lithium niobium nickel antimonide (Li₂NbNi₅Sb₂) (No. 139) was studied in r2SCAN, where its bulk modulus equals 67 GPa.